Q: What does r2SCAN+rVV10 give for PdPtFe<sub>4</sub> (F-43m) (uniaxial strain ∥ [001]: -1%)?
A: The D(E) averaged from about 0.2 eV below to about 0.2 eV above E<sub>F</sub> is 0.481 states/eV per atom, the spin polarization ratio near the Fermi energy is -53.17 %, the maximum local spin moment is 2.842 Bohr magnetons, the strain energy is 0.694 meV/atom and the uniaxial tensile stress (negative in compression) is -1.697 GPa.

Q: What does LDA give for Mo<sub>3</sub>VB<sub>4</sub> (Cmc2<sub>1</sub>) (50% unlike-species pairs, Cmc21 ordering) (remark: doubtful: it includes the strain energy of another functional's geometry)?
A: The enthalpy of formation is -0.65 eV/atom.

Task: estimate the HSE06+D3 result for Y<sub>2</sub>H<sub>2</sub>BrI<sub>3</sub> (P-3m1) (20% unlike-species pairs, P-3m1 ordering).
Answer: energy relative to the P3m1 ordering with 20% unlike pairs 0.075 meV/atom

Task: estimate the PBEsol+D3(BJ) result for a 2D form of ZnSnSe<sub>2</sub> (biaxial strain ε<sub>∥</sub> = +2.4%) (remark: doubtful).
Answer: ionization potential (IP) 5.27 eV